Calculated properties

* CSi3O8 (P3m1): DFT (PBE) mean electron effective mass 0.60 m_e
* AlZr2Ti (R-3m), uniaxially strained by -0.8% along [11-20]: SevenNet-0 (machine-learned potential) energy relative to the unstrained cell -0.017 meV/atom, uniaxial stress, positive in tension 0.035 GPa
* Pb2OSe (P-4m2): rVV10 formation energy -0.44 eV/atom
* PtCr7O12 (R-3): DFT (r2SCAN) net magnetic moment 1.00 μB/atom